optB88-vdW//r²SCAN+rVV10 gives the reaction O-H* + HfCpCl3 → O-Hf(C5H5)Cl2* + HCl (HfCpCl3 = trichloro(cyclopentadienyl)hafnium) at a full inhibitor layer of bis(dimethylamino)dimethylsilane (bound by SiMe2(NMe2)2 + H* → SiC4H12N* + C2H7N; 1.7 per nm²) on non-crystalline HfO₂ with 6.7 surface OH groups per square nanometer (A = 1.19 nm² per cell) (remark: not checked against measurements; from a constrained structure, not a true saddle; one patch of a glass that a learned potential made; the top may be a constrained point on the way into the layer) an ETS relative to the separated reactants of -0.38 eV and an increase in TS energy caused by the inhibitor, relative to the uninhibited surface, each at its best site of 0.82 eV.
rev-vdW-DF2//r²SCAN+rVV10 predicts that the reaction [C4H9S]* + Hf(OiPr)4 → OiPr* + [C4H9S]Hf(OiPr)3 (Hf(OiPr)4 = tetraisopropoxohafnium) at a full inhibitor layer of butanethiol (bound by BuSH → C4H9S* + ½ H2; 6.1 per nm²), less one molecule per cell, on bare W(110) (1.48 nm² cell) (remark: not checked against measurements; from a constrained structure, not a true saddle; the reference layer relaxed to a lower form) has an ETS relative to the separated reactants of 6.42 eV and an activation barrier relative to the adsorbed state of 7.06 eV.
rev-vdW-DF2//r²SCAN+rVV10 predicts that the reaction HfCl4 → HfCl3* + Cl* at a full inhibitor layer of butanethiol (bound by BuSH → C4H9S* + ½ H2; 5.9 per nm²) on bare Cu(100) (1.01 nm² cell) (remark: not checked against measurements; an inhibitor lifts off the surface, over an unknown barrier; includes a rearrangement of the surface; the inhibitors move aside, over an unknown barrier) has an ETS relative to the separated reactants of 1.61 eV, an activation barrier relative to the adsorbed state of 1.89 eV and an increase in TS energy caused by the inhibitor, relative to the uninhibited surface, each at its best site of 2.41 eV.
optB88-vdW//r²SCAN+rVV10 predicts that the reaction Ru(tmm)(CO)3 → Ru(tmm)(CO)2* + CO* (Ru(tmm)(CO)3 = tricarbonyl(trimethylenemethane)ruthenium) at a full inhibitor layer of acetone (bound by acetone → C3H5O* + ½ H2; 4.4 per nm²), less one molecule per cell, on bare Ru(0001) (1.57 nm² cell) (remark: not checked against measurements; a lower path may exist; from a constrained structure, not a true saddle; the inhibitors move aside, over an unknown barrier; the top may be a constrained point on the way into the layer) has an ETS relative to the separated reactants of -0.14 eV and an increase in TS energy caused by the inhibitor, relative to the uninhibited surface, each at its best site of 3.01 eV.
rev-vdW-DF2//r²SCAN+rVV10 predicts that the reaction Ru(tmm)(CO)3 → Ru(tmm)(CO)2* + CO* (Ru(tmm)(CO)3 = tricarbonyl(trimethylenemethane)ruthenium) at a full inhibitor layer of octylphosphonic acid (bound by OctPO3H2 → PC8H18O3* + ½ H2; 5.0 per nm²) on bare TiN(100) (1.78 nm² cell) (remark: not checked against measurements; from a constrained structure, not a true saddle) has an ETS relative to the separated reactants of 5.40 eV, an activation barrier relative to the adsorbed state of 5.70 eV and an increase in TS energy caused by the inhibitor, relative to the uninhibited surface, each at its best site of 5.69 eV.